DFT results

amorphous InGaZnO$_4$ generated with a cooling rate of 270 K/ps, O atom (bonded to 2 In and 1 Ga at 1.89 to 2.19 Å), quenched sample no. 4, free of defects by LAK on r2SCAN geometries (remark: such values missed their lab check; a learned potential made the glass) -> ¹⁷O C_Q 4.53 MHz
amorphous ternary oxide containing indium and gallium in a mole ratio of 1 to 1, O atom (bonded to 1 In and 2 Ga; 2.63 Å from the defect) at an O vacancy holding one H (charge +1; as H on metal; the missing O was bonded to 1 In and 3 Ga; nearest metals Ga at 1.8 Å, In at 2.0 Å, Ga at 2.5 Å, Ga at 2.7 Å and Ga at 3.0 Å) by LAK on r2SCAN geometries (remark: such values missed their lab check; a learned potential made the glass) -> ¹⁷O C_Q 4.78 MHz